Calculated properties

ordered Mg₀.₇₅Cd₀.₂₅Te (P4̄3m, cubic), cadmium-site antimony, chemically ordered alloy by HSE06 → distance from the Sb atom to its nearest neighbour, Te (charge -1) 2.98 Å, displacement of the Sb atom from the lattice site (charge -1) 1.08 Å